Ti2Ru4AlSi (P4/mmm)
functional: r²SCAN
modulus of rigidity: 118 GPa
Young's modulus: 304 GPa

Na2Si2O5 (P2_1/c)
functional: HSE06
computed energy band gap: 6.3 eV

Na3VSe4 (I-42d)
functional: r²SCAN+rVV10
density: 3.66 g/cm3
formation energy with respect to competing phases: -23 meV per atom
cohesive energy Ec: 3.48 eV/atom

PbAlVO5 (P3_1)
functional: r²SCAN+rVV10
compression modulus: 64 GPa

ZnVO3F (Pca2_1), (100) surface plane
functional: band alignment in G0W0 (on r²SCAN's bands)
G₀W₀ ionisation potential (IP): 9.21 eV
EA (G0W0, most stable surface): 5.56 eV

ScNi4As2 (P4_2/mnm), (211) surface plane, spin-unpolarized
functional: r²SCAN
work function φ: 4.5 eV

Y6N7 (Cm)
functional: r²SCAN
V/N: 14 Å³/atom

SrLa2Cu2O7 (I4mm)
functional: r²SCAN
V/N: 12 Å³/atom

Ba2CdS2F2 (P4_2/nmc)
functional: r²SCAN
net magnetization: 0.0 Bohr magnetons per atom

kyanite (Al2SiO5) (P-1), argon interstitial defect (Ar_i)
functional: the study of a defect (r²SCAN, against HSE06's band edges)
defect formation energy at mid-gap under the most favorable growth conditions: 8.92 eV
energy to form the interstitial from its elemental reservoir at a mid-gap Fermi level: 8.92 eV

CuCrO4 (P21/m), (001) surface
functional: HSE06, as a correction to r²SCAN+rVV10
ionisation energy calculated with HSE06: 9.52 eV
EA (HSE06, most stable surface): 6.72 eV

LiGa3Te5 (P2_13)
functional: r²SCAN+rVV10
density: 5.40 g/cm3
formation energy with respect to competing phases: 26 meV per atom
cohesive energy Ec: 3.09 eV/atom